{"compound": "zb-GaN:Ca,Nb with Ca on 25% and Nb on 12.5% of cation sites", "system": "stress-free, one quasi-random Ga30Ca12Nb6N48 cell", "method": "DFT-PBEsol", "remark": "not checked against measurements", "a [Å]": 4.714}
{"compound": "amorphous In-Ga oxide (In:Ga = 1:2)", "system": "O atom (neighbours In at 2.11 Å (which has 5 O), Ga at 2.14 Å (5 O), In at 2.18 Å (6 O), In at 2.19 Å (5 O)), defect-free, quenched sample 5, 1 eV broadening, energy scale calibrated to ZnO's measured peak", "method": "r2SCAN with half a core hole", "remark": "such values missed their lab check; a learned potential made the glass", "X-ray absorption onset E_onset at the O K edge (0.25 Mb criterion) [eV]": 531.84, "O K-edge XAS intensity-weighted average energy (IWAE, 528–548 eV) [eV]": 538.52, "O K-edge XAS peak position (1st of 4 peaks) [eV]": 533.2, "E_peak (O K-edge XAS, 2nd of 4 peaks) [eV]": 536.9, "oxygen K-edge NEXAFS peak position (3rd peak out of 4) [eV]": 539.3, "O K-edge XAS peak position (4th of 4 peaks) [eV]": 545.5}
{"compound": "bare (11̄02)-oriented α-Al₂O₃ substrate", "system": "ordered monolayer of the carboxylic acid C11H5F17O2 (R-COOH → RCOO* + H*, R = 1H,1H,2H,2H-perfluorodecyl, H* on a surface anion)", "method": "rev-vdW-DF2", "remark": "this kind of calculation missed its lab check", "packing density with the lowest energy per molecule among 2.05, 2.74 and 3.08 [molecules/nm²]": 2.05}
{"compound": "O adsorbed on clean GaAs(110), coverage 4.4 nm⁻²", "system": "removal of one surface atom as GaO(g), 1.35 nm² cell", "method": "r2SCAN+rVV10", "remark": "not checked against measurements; a rebuilt layer, which a real surface needn't reach; an upper bound", "removal energy at the easiest site found, with any ligands taken from the surface [eV]": 6.54}
{"compound": "interstitial H near Si₃N₄ on polar Al₀.₂₅Ga₀.₇₅N faces", "system": "2.0 Å into the amorphous Si3N4 from interface 2, the N face, (000-1), of Al0.25Ga0.75N against Si3N4, bonded to 1 N at charge +1, bonded to 1 N at charge -1", "method": "DFT-r2SCAN", "remark": "one site in one model; includes a wider rearrangement of the stack; the defect moves or rebonds away from this site; the H stays a proton, with its electrons on the stack's own atoms; not converged with the cell's size; the same calculation in HSE06 missed its lab check", "effective correlation energy U_eff at charge state 0 [eV]": -2.23}
{"compound": "cubic diamond (C)", "system": "pair made of beryllium on a lattice site and nitrogen on a lattice site, charge 0, spin 1/2, about Cs symmetry, nucleus: C with 3 C at 1.49 to 1.51 Å and 1 Be at 1.77 Å, with the most spin", "method": "r2SCAN on HSE06 geometries", "remark": "in a test radical the isotropic part was over 25% off the all-electron value", "A_iso(¹³C) [MHz]": 87.5, "¹³C anisotropic hyperfine parameter b (A∥ = a + 2b) [MHz]": 39.1}
{"compound": "ordered Hf₀.₅Zr₀.₅O₂", "space_group": "P1̄", "system": "silver substitutional on zirconium, an ordered alloy", "method": "DFT-r2SCAN", "remark": "the spin is unsure", "unpaired-spin count for q = +1": 0.0, "unpaired-spin count for q = -1": 0.0, "unpaired-spin count for q = -2": 1, "unpaired-spin count for q = -3": 0.0, "local magnetic moment on the Ag atom in charge state -2, within its PAW sphere [μ_B]": 0.47}
{"compound": "wurtzite AlN", "system": "pair made of a hafnium substitutional on aluminum and interstitial hydrogen, charge -1, C1 symmetry, local vibrational mode: the 2nd highest of 3", "method": "PBEsol at r2SCAN's lattice", "harmonic frequency [cm-1]": 1459}
{"compound": "SiH(NMe2)3 adsorbed on bare GaN(10-10)", "system": "coverage 1.01 per nm², intact", "method": "r2SCAN+rVV10", "remark": "at best metastable, as a reacted form is lower in r2SCAN+rVV10", "Bader charge on the adsorbate (net, positive for electron loss) [e]": 0.15, "vacuum level shift ΔE_vac due to adsorption [eV]": -2.15}
{"compound": "O-site-doped In₂O₃ (Ia-3) with [Br]/([Br] + [O]) = 1.04% (4.8×10²⁰ cm⁻³)", "system": "periodic array of neutral dopants, at the undoped r2SCAN lattice, no spin-orbit coupling", "method": "TASK on r2SCAN geometries", "remark": "the same calculation in HSE06 missed its lab check", "Moss–Burstein shift from rigid-band filling of the pure host to the same electron concentration [eV]": 0.768, "Drude effective mass of the dopant-free host with as many conduction electrons, modelled with rigid bands [m₀]": 0.345, "unscreened plasma energy Ep for an equal density of conduction electrons in the frozen band structure of the undoped crystal [eV]": 1.38}
{"compound": "slab of Pca2_1 Hf₀.₅Zr₀.₅O₂(111) in contact on both sides with the (111) surface of short-circuited platinum electrodes", "system": "6 cation planes thick, ordered alloy, fcc Pt strained to fit the film, abrupt single-domain model, polarization counted from cubic fluorite, with Al in place of all the outermost cations and 1/2 O removed for each outermost cation at its top interface, polarized away from the top interface", "method": "r2SCAN+rVV10", "remark": "not checked against measurements; an electrode reconstructed; an electrode reconstructed in the reference capacitor", "n-type Schottky barrier shift at the top interface with respect to the stoichiometric case [eV]": 0.01}
{"compound": "amorphous In-Ga-Zn-O (In:Ga:Zn = 2:3:1)", "system": "In atom (bonded to 6 O at 2.09 to 2.36 Å), defect-free, quenched sample 3", "method": "HSE06 on r2SCAN geometries", "remark": "such values missed their lab check, which had only other elements; a learned potential made the glass", "¹¹⁵In C_Q [MHz]": -92}
{"compound": "dmap* + HCOOH* → Hdmap* + HCOO* on Ni(111)", "system": "Hdmap: 1-dimethylamino-2-propanol, dmap: 1-dimethylamino-2-propoxide", "method": "r2SCAN+rVV10//rev-vdW-DF2", "remark": "the same calculation in rev-vdW-DF2 missed its lab check; no saddle was found on the path", "energy barrier of the proposed pathway from the isolated adsorbed reactants [eV]": 0.25}
{"compound": "P on Si's site near the interface of HfO2/SiO2 on Si(001)", "system": "7.2 Å into the Si from interface 1, the upper (001) face of Si against SiO2", "method": "HISS", "remark": "one site in one model; shallow levels aren't counted", "Fermi-level-independent charge state within the band gap of Si [e]": 1}
{"compound": "germanium dangling bond with two Si back-bonds and one Ge back-bond near the SiO₂/Si₀.₂₅Ge₀.₇₅(001) interface, Si₀.₂₅Ge₀.₇₅ relaxed", "system": "0.9 Å into the Si0.25Ge0.75 from interface 1, total charge 0, reaction: Ge-H → H in one of that atom's back bonds", "method": "HSE06 + transition-state theory with a kT/h prefactor", "remark": "one path at one site in one model; this method missed its lab check", "decadic logarithm of the forward rate constant in 1/s, corrected for zero-point energy, at 125 °C": -7.3, "decadic logarithm of the forward rate constant in 1/s, corrected for zero-point energy, at 400 °C": 1.2}
{"compound": "oxidation of the Si–H bond in the SiGe cluster model Si(GeH₃)₃–H by ClO⁻ in water", "system": "3 further explicit waters, etchant at 1 mol/L, an alternative to the lowest path found, one-step oxidation", "method": "LC-ωPBE-D3(BJ)/SMD//B3LYP-D4", "remark": "this method missed its lab check; only the oxidant's O transfer was searched, and its Cl transfer may be much faster", "Gibbs energy of activation at 25 °C taken as the largest increase from the reactants or any preceding minimum [kJ/mol]": 131.5}
{"compound": "W–O bond cleavage in WO₂(OH)-OWO₂OH (a cluster model of WO₃) by F⁻ in aqueous solution", "system": "6 further explicit waters, etchant at 1 mol/L, a path on which the metal first binds the new group", "method": "ωB97M-V/SMD//B3LYP-D4", "remark": "this method missed its lab check; the metal has fewer neighbors than in many solids, so may react far more easily than its film; the metal may hold too few waters; ωB97M-V's barriers on metals are below measured ones; forms with a further bridge, which can be much lower, were left out", "Gibbs energy of activation at 25 °C taken as the largest increase from the reactants or any preceding minimum [kJ/mol]": 46.0, "log10 of the Eyring rate constant per bond (s⁻¹) at 25 °C and 1 M etchant": 4.7}
{"compound": "hydroxyl-terminated β-Ga₂O₃(010), 5.8 terminal OH and 5.8 bridging OH per nm²", "system": "reaction O-InEt2* + H2O → O-InEt(OH)* + C2H6 (co-reactant's ligand exchange; following O-H* + InEt3 → O-InEt2* + C2H6; the grafted In is bonded to one O and two OH of the surface), 1.37 nm² cell", "method": "r2SCAN+rVV10", "change in the pre-reaction adsorption energy on including ZPE [eV]": 0.14, "ZPE(separated products) − ZPE(separated reactants) [eV]": 0.09}
{"compound": "aqueous conversion of [SiO2(C6H5O3)(OH)]²⁻ (tetrahedral, singlet, ligand bound by 1 phenolic O) to [Si(C6H5O3)(OH)5]²⁻ (octahedral, singlet, ligand bound by 1 phenolic O)", "system": "balanced by liquid water; ligand, in any protonation state: maltolate", "method": "ωB97M-V/SMD//B3LYP-D4 with 12 explicit outer waters and a learned potential's vibrations", "remark": "not checked against measurements; unsure by about 10 kJ/mol; a structure keeps a stray imaginary mode", "ΔG°(25 °C) [kJ/mol]": 33.0}
{"compound": "nitrogen interstitial in the subsurface region of Mo(111)", "system": "the most weakly bound atom of an adsorbed layer of 5.8 N atoms/nm² (3 per cell), with the others left on the surface, most stable site 2.15 to 4.3 Å deep", "method": "BEEF-vdW on rescaled rev-vdW-DF2 geometries", "remark": "the same calculation in rev-vdW-DF2 missed its lab check on pure metals", "energy relative to adsorbed N [eV]": 1.60}
{"compound": "a-In-Ga-O (cation ratio In:Ga = 1:5)", "system": "O atom (bonded to 3 Ga; 3.92 Å from the defect) at interstitial H (charge -1; as H on metal; nearest metals Ga at 1.6 Å, Ga at 2.1 Å, In at 2.9 Å, Ga at 3.0 Å and Ga at 3.0 Å)", "method": "DFT-r2SCAN", "remark": "such values missed their lab check; a learned potential made the glass; usually not the lowest form at this charge", "¹⁷O quadrupole coupling constant (C_Q) [MHz]": 4.78, "asymmetry parameter η of the electric field gradient tensor": 0.70}
{"compound": "HfO₂", "space_group": "Pca2₁", "system": "pair made of a nitrogen substitutional on oxygen and a scandium substitutional on hafnium, charge +3, spin 1/2, on the O site with 3 Hf at a mean 2.10 Å, about C1 symmetry, nucleus: Sc with 6 O at 1.96 to 2.27 Å and 1 N at 2.29 Å, part of the defect, 2.29 Å from the atom with the most spin", "method": "DFT-HSE06", "remark": "the electron may be partly the host's own", "spin density integrated over the atom's Voronoi cell [electrons]": 0.013, "local s-channel spin population (PAW-sphere projection) [electrons]": -0.001, "d contribution to the site's PAW-sphere spin magnetisation [electrons]": 0.009}
{"compound": "shorted FeCAP made of (001)-oriented Pca21 ZrO₂ and (111)-oriented, titanium-terminated TiN electrodes", "system": "8 cation planes thick, rock-salt TiN strained to fit the film, abrupt single-domain model, polarization counted from cubic fluorite, with 1/2 O removed and 1/2 F added for each outermost cation at its top interface, polarized away from the top interface", "method": "r2SCAN+rVV10", "remark": "not checked against measurements; a band edge is near the Fermi level in r2SCAN+rVV10, so carriers may spill into the film; electrons in the film probably pin an interface's barrier; a band edge is near the Fermi level in r2SCAN+rVV10, so carriers may spill into the film in the reference capacitor; electrons in the film probably pin an interface's barrier in the reference capacitor", "n-type Schottky barrier shift at the top interface with respect to the stoichiometric case [eV]": -0.07}
{"compound": "ordered AlSb₀.₁₂₅As₀.₈₇₅", "space_group": "F4̄3m", "system": "iridium substitutional on aluminum, an ordered alloy, on the 16e site with 3 As + 1 Sb neighbours at a mean 2.49 Å", "method": "r2SCAN with HSE06 band edges", "remark": "a charge may not be stable", "highest stable charge state [e]": 2}